Calculated properties

- hexagonal LuSrSi₄N₇ (P6₃mc): r2SCAN meta-GGA VB1–VB2 splitting 0.32 eV
- rhombohedral tin niobate (SnNb₂O₆) (R3): r2SCAN meta-GGA VB1–VB2 splitting 0.14 eV
- trigonal Ho₂O₂CN₂ (P-3m1): r2SCAN meta-GGA VB1–VB2 splitting 0.00 eV
- monoclinic AuO (P2₁/c): r2SCAN meta-GGA VB1–VB2 splitting 1.01 eV
- trigonal AgTlTeF₆ (P3): r2SCAN meta-GGA VB1–VB2 splitting 0.03 eV
- monoclinic bismuth scandium oxide (BiScO₃) (P2₁/c): r2SCAN meta-GGA VB1–VB2 splitting 0.00 eV
- orthorhombic Tl₅AsS₄Cl₂ (Amm2): r2SCAN+rVV10 VB1–VB2 splitting 0.30 eV
- RaCl2 (Fm-3m): r2SCAN+rVV10 VB1–VB2 splitting 0.00 eV
- orthorhombic dibarium silicate: r2SCAN meta-GGA VB1–VB2 splitting 0.00 eV
- monoclinic Tl₂GeBr₄ (C2/m): r2SCAN+rVV10 VB1–VB2 splitting 1.02 eV
- orthorhombic Bi₂SrSe₄ (Cmcm): r2SCAN+rVV10 VB1–VB2 splitting 0.04 eV
- rhombohedral YBrF₂ (R-3m): r2SCAN+rVV10 VB1–VB2 splitting 0.00 eV
- Pm(SO4)F (Pnma): r2SCAN meta-GGA VB1–VB2 splitting 0.00 eV
- FrAgAu2S2 (C2/m): r2SCAN+rVV10 VB1–VB2 splitting 0.62 eV
- C7H10AgClN2O4 (P-1): r2SCAN+rVV10 VB1–VB2 splitting 0.70 eV
- FrMgSb (P4/nmm): r2SCAN+rVV10 VB1–VB2 splitting 0.00 eV